{"formula": "the reaction Al(CH3)2Cl2* → Al(CH3)2Cl* + Cl* on Al/Ir-terminated IrAl(110)", "xc": "RPBE//rev-vdW-DF2", "energy barrier for the surface reaction from the adsorbed initial state [eV]": 0.21}
{"formula": "fcc Cu(110) with 3.7 Cl atoms per nm², deposited at random and annealed", "case": "mean of 2 samples, 108 Å² surface cell", "xc": "r²SCAN", "mean interatomic distance of bonded Cu–Cl pairs linking added atoms and substrate [angstrom]": 2.25}
{"formula": "one Cl atom on free-standing monolayer h-BN with a divacancy", "xc": "transition-state theory on r2SCAN+rVV10", "remark": "not checked against measurements; bonds of the sheet break open; only between two bound sites, not for getting free; leaving the opening costs more; rough, by a factor of ten or more; no tunnelling", "common logarithm of the rate per second of passage over the barrier through the sheet, from where it lands, at 25 °C": -1.2, "log10 of the prefactor for crossing the barrier through the sheet in s⁻¹ (from where it lands, 25 °C)": 12.4, "common logarithm of the rate per second of passage over the barrier through the sheet, from where it lands, at 400 °C": 6.4, "log10 of the prefactor for crossing the barrier through the sheet in s⁻¹ (from where it lands, 400 °C)": 12.4}
{"formula": "Zn_Sn in free-standing monolayer SnO", "xc": "HSE", "remark": "such sites, shapes and spins missed their lab check", "spin magnetic moment per supercell, charge state +2 [μB]": 0.0, "shortest Zn–O interatomic distance at charge +2 [angstrom]": 1.86, "Bader partial charge on the Zn atom, cell charge +2 [e]": 1.29, "spin magnetic moment per supercell, charge state +1 [μB]": 1, "shortest Zn–O interatomic distance at charge +1 [angstrom]": 1.97, "Bader partial charge on the Zn atom, cell charge +1 [e]": 1.32}
{"formula": "InGaZnO4 (amorphous)", "case": "O atom (neighbours Zn at 1.93 Å (which has 4 O), Zn at 1.97 Å (4 O), Zn at 2.10 Å (4 O), In at 2.10 Å (5 O); 2.32 Å from the defect) at an O vacancy holding one H (charge -1; as H on metal; the missing O was bonded to 1 Ga and 3 Zn; nearest metals Zn at 1.8 Å, Zn at 1.9 Å, Zn at 2.0 Å, Ga at 3.0 Å and In at 3.3 Å)", "xc": "HSE06 on r2SCAN geometries", "remark": "such values missed their lab check; a learned potential made the glass; it may ionize in a larger cell; metals trap two of the electrons, and in HSE06 such forms are almost never as stable as charge +1; the sign means little, as η is near 1", "¹⁷O quadrupolar coupling constant C_Q [MHz]": -2.59, "EFG asymmetry parameter η": 1}
{"formula": "isolated slab with 2 metal-atom layers built from bulk ferroelectric Pca21 HfO2 in the (010) orientation", "case": "P ∥ c, 2 H2O(ads) per face, 26 Å² cell", "xc": "r2SCAN+rVV10", "remark": "not checked against measurements", "mean metal–ligand bond distance ⟨d⟩ in metal layer 1 numbered from the surface and averaged over the two faces [angstrom]": 2.121}
{"formula": "bare CoSi2(111) slab whose topmost trilayer is Si–Co–Si", "case": "O atom (in CO; bonded to C) of reacted Mo(CO)6 (split into C5MoO5 (on Co and Si) and CO (on Co)), at a coverage of 0.91/nm²", "xc": "r2SCAN ΔSCF on r2SCAN+rVV10 geometries", "remark": "not checked against measurements; other products may be lower", "core-level shift (CLS) of O 1s, after addition of the surface's pre-adsorption work function, with respect to O bound to C in the free hexacarbonylmolybdenum(0) molecule [eV]": -2.56, "initial-state part of the O 1s shift (relative to O bonded to C in gaseous hexacarbonylmolybdenum, after adding the adsorbate-free surface's work function) [eV]": -0.20, "final-state (screening) part of the O 1s shift (relative to O bonded to C in gaseous hexacarbonylmolybdenum, after adding the adsorbate-free surface's work function) [eV]": -2.36}
{"formula": "Si nitride Si-N bond cleavage by H2F3⁻ (Si(NH2)3-NHSiH3 cluster, aqueous phase)", "case": "associative pathway, 3 additional explicit waters, etchant concentration 1 mol/L", "xc": "PBE0-D3(BJ)/SMD//B3LYP-D4", "remark": "this method missed its lab check", "ΔGRC relative to isolated reactants (T = 25 °C) [kJ/mol]": -6.6, "first transition-state free energy referenced to the reactants at infinite separation (silicon–fluorine bond formation, 25 °C) [kJ/mol]": 21.6, "G(first intermediate, adduct) − G(separated reactants) at 25 °C [kJ/mol]": -41.2, "ΔG(separated reactants → TS2) at 25 °C with 2 H transfers in TS2 [kJ/mol]": -5.5, "relative free energy at 25 °C of the adduct formed as the second intermediate, with the sum of the isolated reactants set to zero [kJ/mol]": -27.9, "G_rel of the 3rd TS (Si-N bond-breaking step, T = 25 °C, zero at isolated reactants) [kJ/mol]": -4.0}
{"formula": "amorphous oxide of In and Zn in the atomic ratio 1:3", "case": "Zn atom (bonded to 4 O; 3.58 Å from the defect) (the higher in coupling of 2 such) at interstitial H (charge -1; as H on metal; nearest metals Zn at 1.7 Å, Zn at 1.7 Å, Zn at 2.6 Å, Zn at 2.6 Å and Zn at 2.7 Å)", "xc": "HSE06 on r2SCAN geometries", "remark": "such values missed their lab check; a learned potential made the glass; usually not the lowest form at this charge", "electric quadrupole interaction constant C_Q(⁶⁷Zn) [MHz]": -15.1}
{"formula": "the aqueous reaction HBr + Zr(OH)3(OZr(OH)3) → ZrBr(OH)3 + Zr(OH)4", "case": "undissociated molecules at 1 mol/L in pure water, no explicit solvent", "xc": "PBE0-D3(BJ)/SMD//B3LYP-D4", "remark": "checked against only a few measurements", "reaction Gibbs energy ΔrG at 25 °C [kJ/mol]": -40.4}
{"formula": "anti-aligned bilayer PtSe2 under interlayer sliding (initial stacking AbC AcB, final stacking AbC BaC)", "case": "P = 2 GPa along the layer normal, ABC notation starting at the bottom, uppercase for anion sites", "xc": "rev-vdW-DF2", "remark": "the same calculation in r2SCAN+rVV10 missed its lab check; sensitive to the choice of valence shells", "domain wall width w_shear (FK model) [nm]": 2.09}
{"formula": "calcium-doped tetragonal HfO2 (space group P42/nmc) with Ca on 3.12% of its cation sites and compensating vacancies on 1.56% of its O sites", "case": "epitaxially strained to the (001) plane of the polar phase at -2% biaxial strain, in its own lowest-energy orientation, single Hf31CaO63 SQS", "xc": "HSE06 on r2SCAN+rVV10 geometries", "remark": "the same calculation in r2SCAN+rVV10 missed its lab check", "relative energy with respect to the ferroelectric Pca2_1 film [meV per formula unit]": 50.0}
{"formula": "(Ca, Ti)-codoped w-AlN with Ca on 16.7% and Ti on 16.7% of cation sites", "case": "(0001) film, -3% epitaxial strain, one Al32Ca8Ti8N48 SQS supercell", "xc": "GGA-PBEsol", "remark": "not checked against measurements", "a-axis lattice parameter [angstrom]": 3.157, "c-axis lattice constant [angstrom]": 5.236}
{"formula": "amorphous In-Ga-Zn oxide (In:Ga:Zn = 5:1:3)", "case": "O atom (bonded to 2 In and 1 Ga; 3.27 Å from the defect) at an O vacancy (charge 0; the missing O was bonded to 3 In and 1 Zn; nearest metals In at 1.7 Å, In at 1.8 Å, In at 2.7 Å, Zn at 2.7 Å and In at 3.6 Å)", "xc": "HSE06 on r2SCAN geometries", "remark": "such values missed their lab check; a learned potential made the glass", "¹⁷O quadrupolar coupling constant C_Q [MHz]": 3.70}
{"formula": "the gas-phase dissociative electron attachment e⁻ + GeCl3(NSi2H6) → GeCl2(NSi2H6)⁻ + Cl", "xc": "B2GP-PLYP-D3(BJ)//ωB97X-D3(BJ)", "remark": "not checked against measurements", "thermodynamic threshold energy at 0 K [eV]": 0.36}
{"formula": "F on O's site in amorphous In-Ga-Zn oxide (In:Ga:Zn = 1:3:6)", "case": "Fermi level at the conduction band minimum, against ½F2 and ½O2", "xc": "HSE06 (relaxed in HSE06)", "remark": "a learned potential made the glass; not checked against measurements", "standard deviation of the site-dependent formation energy for the charge state q = +1 [eV]": 0.26}
{"formula": "bare Pt(111)", "case": "reaction HfCp2Me2 → Hf(C5H5)Me2* + C5H5* (HfCp2Me2 = bis(cyclopentadienyl)dimethylhafnium), 1.07 nm² cell", "xc": "r2SCAN+rVV10", "remark": "not checked against measurements; its electronic state is in doubt", "reaction energy to the adsorbed products, relative to the separated reactants [eV]": -2.56}
{"formula": "LiC6", "sg": "P6/mmm", "xc": "LAK", "remark": "not checked against measurements", "ρλ along the a axis at constant λ [×10⁻¹⁶ Ω m²]": 9.41, "c-axis ρ₀λ figure of merit in the constant-mean-free-path approximation [×10⁻¹⁶ Ω m²]": 41.0, "direction-averaged ρ₀λ product (constant mean free path approximation) [×10⁻¹⁶ Ω m²]": 12.7}
{"formula": "sapphire (aluminum oxide)", "case": "pair made of a substitutional Zn impurity at the Al site and H in an interstitial position, charge 0, atom: Zn with 6 O at 1.85 to 2.40 Å, part of the defect", "xc": "PBEsol ΔSCF on r2SCAN geometries", "remark": "such values missed their lab check, which had only other elements", "Zn 2p BE shift referenced to the zinc-on-aluminum defect with charge -1 [eV]": 0.87}
{"formula": "dried amorphous SiO2, with strained, exposed Si and 1.4 free OH per nm²", "case": "surface O atom (bonded to Si, and to Zr of the adsorbate; 0.8 Å below the adsorbate-free surface's top heavy atom) beside reacted ZrCl4 (split into Cl3Zr (on O) and Cl (on Si)), coverage 0.69 per nm²", "xc": "HSE06 ΔSCF on r2SCAN+rVV10 geometries", "remark": "its lab check passed, but had no case like this; one small patch, and a learned potential made the glass; the surface is metastable, as it has a lower form; other products may be lower", "O 1s core ionization energy (relative to the vacuum level of the surface with no adsorbate, calibrated using one experimental peak) [eV]": 537.43, "oxygen 1s core-electron binding energy shift (ΔCEBE) from the same level in the substrate [eV]": -0.73}
{"formula": "gaseous Hf(CH3O)(MeCp)2(CH3)", "xc": "PBE0-D3(BJ)", "closest hafnium-carbon contact between central atom and ligand [angstrom]": 2.259, "d_max(Hf-C), central Hf to ligand C [angstrom]": 2.554, "hafnium-oxygen bond length (central atom to ligand atom) [angstrom]": 1.934, "central-atom Hf partial charge, IAO scheme [e]": 1.33, "Bader atomic charge at the Hf centre [e]": 2.29}
{"formula": "GaAs (F-43m) with S replacing 1.56% of the As atoms (3.4×10²⁰ cm⁻³)", "case": "periodically repeated neutral dopants, lattice constants fixed at the undoped r2SCAN values, no SOC", "xc": "TASK on r2SCAN geometries", "remark": "the same calculation in HSE06 missed its lab check; the Fermi level is uncertain; the sampled k-points may miss some valleys", "EF − EV [eV]": 2.069, "increase in the optical gap ΔEg,opt [eV]": 0.579}
{"formula": "AlN(0001) fully covered by NH2 and NH3 in a 3:1 ratio, one per top Al site", "case": "reaction Mo(C6H6)2 → Mo(C6H6)* + C6H6, surface cell area 1.00 nm²", "xc": "r2SCAN+rVV10", "remark": "this method missed its lab check on barriers; a lower path may exist; from a constrained structure, not a true saddle; the polar slab has an unscreened field", "Ea from the adsorbed state [eV]": 2.27}
{"formula": "the gas-phase dissociative electron attachment e⁻ + TiF4(OMe2) → TiF3(OMe2) + F⁻", "xc": "ωB97M-V//ωB97X-D3(BJ)", "remark": "not checked against measurements", "thermodynamic threshold energy at 0 K [eV]": 1.96}
{"formula": "wurtzite-type GaN with yttrium substituted on 8.33% of the cation sites", "case": "(0001) film, -1% epitaxial strain, one Ga44Y4N48 SQS supercell", "xc": "r2SCAN+rVV10", "average QTAIM atomic charge of Ga [e]": 1.66, "average QTAIM atomic charge of Y [e]": 1.99, "average QTAIM atomic charge of N [e]": -1.68}
{"formula": "two-atom system of uncharged Co and Pt in free space", "case": "lowest potential curve found, separated-atom asymptote set to zero", "xc": "scalar-relativistic ωB97M-V", "remark": "not checked against measurements; lacks spin-orbit coupling, which matters here", "interaction energy at a separation of 1.6 Å [eV]": 6.434, "interaction energy at a separation of 1.8 Å [eV]": 0.681, "interaction energy at a separation of 2 Å [eV]": -1.637}
{"formula": "uncovered W(100) substrate", "case": "one impact of a neutral 25 eV He atom, incidence along the surface normal, impact parameter 0.70 Å with respect to first-layer W and 1.64 Å with respect to W at 1.5 Å depth, surface temperature 0 K, depth counted downward from the top host atom", "xc": "r2SCAN molecular dynamics", "remark": "one trajectory, not a mean", "change in potential energy ΔU at t = 10.8 fs [eV]": 3.80, "change in potential energy ΔU at t = 12.8 fs [eV]": 2.66, "change in potential energy ΔU at t = 19 fs [eV]": 2.61, "change in potential energy ΔU at t = 25 fs [eV]": 2.02, "change in potential energy ΔU at t = 31.1 fs [eV]": 0.76, "change in potential energy ΔU at t = 36.9 fs [eV]": 0.47}
{"formula": "bare Ru(0001)", "case": "RuO4 adsorbed, 1.01 nm² cell", "xc": "rev-vdW-DF2//r2SCAN+rVV10", "remark": "this method missed its lab check on desorption; a lower, reacted state exists", "molecular adsorption energy (negative if bound) [eV]": -4.09}
{"formula": "WC (tungsten carbide)", "sg": "P-6m2", "case": "substitutional Co impurity at the C site, element-rich limits at μi = μi(pure element) or where a vacancy formation energy reaches zero, other compounds neglected", "xc": "RPBE on r2SCAN geometries", "remark": "not checked against measurements", "heat of solution of bulk cobalt at the W-rich limit [eV]": 5.22, "heat of solution of bulk cobalt at the C-rich limit [eV]": 5.62}
{"formula": "initially bare TiN(100), then modified (N replaced by 3 Cl: 2.8 per nm²)", "case": "recoil ejection of Cl from the surface, Cl recoil perpendicular to and away from the surface, outermost site, 2 Cl–Ti surface bonds, cell area 0.71 nm², 0 K", "xc": "r²SCAN", "remark": "not checked against measurements", "neutral Cl removal energy at frozen geometry [eV]": 4.93}
{"formula": "ligand substitution in water (C2H2O2S²⁻ + [Fe(H2O)6]³⁺ ⇌ [Fe(C2H2O2S)(H2O)4]⁺ + 2 H2O)", "case": "ligand, in any protonation state: thioglycolate", "xc": "ωB97M-V/SMD//B3LYP-D4 with 12 explicit outer waters", "remark": "this method missed its lab check; the method's mean absolute error on like measurements is 1.8 log units; a ligand is largely a radical, so the oxidation state is only formal", "lg K for complex formation at 25 °C": 16.9, "ΔG°_rxn(25 °C) [kJ/mol]": -96.6}
{"formula": "gas-phase reaction Mo(MeCp)(CO)2(NO) + SiH(NH2)3 → MoH(CO)2(NO) + Si(NH2)3(cyclo[C(CH3)CHCHCHCH])", "case": "second reactant: a molecular model of a hydride on nitride; surface modeled: silicon nitride", "xc": "ωB97M-V//ωB97X-D3(BJ)", "remark": "not checked against measurements", "ΔH_rxn at 298 K [kJ/mol]": 303.5, "ΔGr at 1 bar and 100 °C [kJ/mol]": 293.0, "ΔGr at 1 bar and 200 °C [kJ/mol]": 289.6, "ΔGr at 1 bar and 300 °C [kJ/mol]": 285.9, "ΔGr at 1 bar and 400 °C [kJ/mol]": 282.1}